Computed values

| Compound | Theory | Remark | Result |
|---|---|---|---|
| interstitial H in non-crystalline In2O3 | HSE06 (relaxed in HSE06) | a learned potential made the glass; not checked against measurements; the RPA puts such levels lower in energy | standard deviation over sites of the transition level (+1/-1, counting only the hydride at -1) 0.17 eV |
| H interstitial in amorphous In-Ga-Zn-O (In:Ga:Zn = 1:4:1) | HSE | a learned potential made the glass; not checked against measurements; the RPA puts such levels lower in energy | standard deviation over sites of the transition level (+1/-1, counting only the hydride at -1) 0.26 eV |
| interstitial hydrogen in amorphous gallium zinc oxide (Ga:Zn = 1:5) | HSE | a learned potential made the glass; not checked against measurements; the RPA puts such levels lower in energy; some of its traps are shallow in r2SCAN, and may ionise in a larger cell | standard deviation over sites of the transition level (+1/-1) 0.20 eV; standard deviation over sites of the transition level (+1/-1, after any downhill hop at each charge) 0.20 eV |
| O vacancy holding two H in amorphous InGaZnO4 (cooled at 3 K/ps) | HISS | a learned potential made the glass; not checked against measurements | standard deviation over sites of the transition level (+2/0) 0.24 eV; standard deviation over sites of the transition level (+2/0, after any downhill hop at each charge) 0.28 eV |